r2SCAN+rVV10 predicts that Ni3SnN (space group Pm-3m) has a density of states within about 0.4 eV of the Fermi level of 0.516 states/eV per atom.

DFT-PBEsol gives RuNiZn2 (space group P4/mmm) (remark: without LO-TO splitting) a highest zone-center phonon of 250 cm⁻¹.

HSE12+SOC predicts that Ti3WN2 (space group Imma) has a density of states within about 0.4 eV of the Fermi level of 0.398 states/eV per atom.

DFT-HSE06 gives NbWTi2C4 (space group R3m) a theoretical band gap of 0.00 eV.

DFT-PBEsol gives Ti2V3Pd (space group R-3m) a density of states within about 0.2 eV of the Fermi level of 0.874 states/eV per atom, a shear modulus (Hill average) of 75.48 GPa, a Young's modulus (Hill average) of 198.3 GPa, an elastic constant C11 of 262.9 GPa, an elastic constant C12 of 126.6 GPa and an elastic constant C13 of 125.0 GPa.

DFT-HSE06 predicts that NaIF6 (space group R-3) (remark: doubtful: it relaxed to a cell whose proportions differ from the given one's by over 8%) has a lowest optical phonon at the zone centre (negative if imaginary) of 24.09 cm⁻¹.

DFT-HSE06 gives In2AlP3 (space group P-3m1) (-3% biaxial strain in the (0001) plane) a theoretical band gap of 0.00 eV.

PET-MAD-S 1.6 (machine-learned potential) gives PbMg2S2Se (space group Cmc2_1) a bulk modulus of 46 GPa.

vdW-DF2 gives SrHfV2O8 (space group C2/m) (-1.5% uniaxial strain along [001]) an energy relative to the unstrained cell of 1.026 meV/atom and a uniaxial stress, positive in tension of -1.211 GPa.

DFT-HSE06 predicts that NbZr2C (space group Cmcm) has a lowest optical phonon at the zone centre (negative if imaginary) of 82.73 cm⁻¹.

optB88-vdW predicts that ordered Ga0.5Al0.5As0.5Sb0.5 (space group R3m) (-2% biaxial strain in the (0001) plane) has an energy relative to the unstrained cell of 8.065 meV/atom and a mean in-plane stress, positive in tension of -2.453 GPa.

DFT-PBEsol gives MgAg2SiS4 (space group Pmn21) a static dielectric constant of 8.3.

DFT-r2SCAN predicts that ZnAl2Se4 (space group P-42m) (-0.75% uniaxial strain along [110]) has a mean transverse strain of 0.172 %.

DFT-r2SCAN gives Cs2Li4Br5Cl (space group I-42m) a highest zone-centre vibration of the computed cell of 374.9 cm⁻¹ and an energy of mixing from CsLi2Br3 and CsLi2Cl3 in the P-4m2 structure of -3.785 meV/atom.

DFT-PBEsol gives HfTi2Fe3Al6 (space group Imm2) (on the lattice of HfTi2Ru3Al6) a lowest optical phonon at the zone centre (negative if imaginary) of 82.64 cm⁻¹.

DFT-r2SCAN predicts that TaW2Mo (space group Imm2) (remark: doubtful: differences from other cells or methods may come from unequal k-meshes, smearings or other settings; without LO-TO splitting) has a highest zone-center phonon of 250 cm⁻¹.

DFT-PBEsol gives TiPtCu2 (space group P4/mmm) a lowest optical phonon at the zone centre (negative if imaginary) of 113.6 cm⁻¹.

r2SCAN+rVV10 gives NaAgCaPbCl6 (space group R3) (remark: doubtful) a hole mass (harmonic mean over directions) of 6.529 m_e.

DFT-r2SCAN gives LiMgBi (space group P6_3mc) a theoretical smallest direct gap of 0.738 eV. In the lab, LiMgBi (antifluorite type, F-43m) shows a band gap of 0.4 eV.

DFT (LDA) predicts that Al2BP3 (space group I-4m2) has a volume of 16.9 Å³ per atom.

r2SCAN+rVV10 predicts that Fe2Co (space group P-3m1) (+1.5% biaxial strain in the (0001) plane) has a magnetic moment of 2.43 μB per atom.

DFT (LDA) gives Hf2AlN MAX phase a formation energy of -1.33 eV per atom.

DFT-HSE06 gives Mg3Te2S (space group Cc) (remark: doubtful: it includes the strain energy of another functional's geometry) an energy of mixing from MgTe and MgS in the F-43m structure of 26.39 meV/atom.

DFT-PBEsol predicts that Hf3Si4C7 (space group R3m) (remark: doubtful) has a mean electronic relative permittivity of 12.69 and a long-wavelength refractive index (mean over directions) of 3.562.

PET-MAD-S 1.6 (machine-learned potential) gives Pb3STe2 (space group P-3m1) a volume of 32.2 Å³ per atom.

DFT (LDA) gives Hg2Ga2Se3Te (space group R3m) (on the lattice of In2Ga2Se3Te) a density of states within about 0.2 eV of the Fermi level of 0.477 states/eV per atom.

vdW-DF2 gives MgY2ScN (space group P4/mmm) a density of states within about 0.2 eV of the Fermi level of 0.701 states/eV per atom.

DFT-PBEsol gives MgPt4AgSb (space group P4/mmm) a bulk modulus of 173 GPa.

DFT-r2SCAN gives kesterite Cu2ZnGeS4 (-3% biaxial strain in the (110) plane) (remark: without LO-TO splitting) a highest zone-center phonon of 391 cm⁻¹.

HLE17 gives ordered MgSe0.125S0.125Te0.75 (space group Pm) (+2% uniaxial strain along [010]) a theoretical band gap of 3.29 eV.

DFT-r2SCAN predicts that Hf3CO2 (space group Immm) has a density of 13.25 g/cm³, a mean distance to the nearest neighbour of 2.227 Å, a lattice constant a of 3.179 Å, a lattice constant b of 4.502 Å, a lattice constant c of 10.15 Å and a mean distance from the O site to its 6 nearest neighbours of 2.351 Å.

DFT (LDA) predicts that Pb7SnS8 (space group Fm-3m) (remark: doubtful: it includes the strain energy of another functional's geometry) has a formation energy of -0.59 eV per atom.